Computed values

When the (310) surface plane of Sc$_2$AlSi$_2$ (#127) is calculated with r²SCAN+rVV10, the work function is 3.96 eV. We ran r²SCAN+rVV10 on the (111) surface plane of Sc$_2$GaS (#63) and found that its work function is 3.70 eV. We ran DFT (r2SCAN) on the (011) surface plane of Sc$_6$Ni$_5$ (#71) (without spin polarization) and found that its work function is 3.08 eV. When the (112) surface of LaMg6Sn2 (P4/mmm) is calculated with DFT (r2SCAN), the work function is 3.96 eV. We ran r²SCAN+rVV10 on the (11-21) surface of Sc3Tc (P63/mmc) and found that its work function is 3.25 eV. We ran DFT (r2SCAN) on the (151) surface plane of V$_2$B$_3$ (#63) and found that its work function is 4.25 eV. We ran DFT (r2SCAN) on the (101) surface of RuIr2 (Immm) and found that its work function is 5.37 eV. We ran r²SCAN+rVV10 on the (101) surface plane of Sc$_3$Ag$_4$Zn$_2$ (#66) and found that its work function is 3.84 eV. When the (001) surface plane of Zr$_5$Si$_2$Bi (#140) is calculated with DFT (r2SCAN), the work function is 3.98 eV. We ran DFT (r2SCAN) on the (10$\bar{1}$0) surface plane of Ti$_6$ON (#163) and found that its work function is 3.29 eV. We ran DFT (r2SCAN) on the (221) surface plane of ThWB$_4$ (#65) and found that its work function is 3.68 eV. When the (30$\bar{3}$1) surface plane of LaPd$_5$ (#191) is calculated with DFT-PBEsol, the work function is 4.22 eV. We ran r²SCAN+rVV10 on the (130) surface of MgNiIn4 (Cmcm) (no spin) and found that its work function is 4.04 eV. We ran DFT (r2SCAN) on the (110) surface of Nb6FeAl (Pm-3) and found that its work function is 3.51 eV. When the (001) surface plane of LaY$_2$Te$_4$ (#63) is calculated with r²SCAN+rVV10, the work function is 3.78 eV. When the (001) surface plane of CaPdBi$_2$ (#129) is calculated with DFT (r2SCAN), the work function is 4.18 eV. We ran r²SCAN+rVV10 on the (011) surface plane of niobium dioxide (#14) and found that its work function is 3.68 eV. When the (170) surface of CaPdSn2 (Cmcm) is calculated with DFT (r2SCAN), the work function is 3.40 eV. We ran DFT (r2SCAN) on the (111) surface plane of Ni$_6$GaAs (#123) and found that its work function is 4.61 eV. When the (130) surface of Sc3CuO (Cmcm) is calculated with DFT (r2SCAN), the work function is 3.29 eV. When the (041) surface plane of ScHf$_3$ (#63) is calculated with DFT (r2SCAN), the work function is 3.73 eV. We ran DFT (r2SCAN) on the (31$\bar{2}$) surface plane of Co$_3$Pd$_8$ (#12) and found that its work function is 4.92 eV. We ran DFT (r2SCAN) on the (210) surface plane of CsCl-type ZrZn and found that its work function is 3.91 eV. We ran r²SCAN+rVV10 on the (010) surface of CaAuIn2 (Cmcm) and found that its work function is 3.29 eV.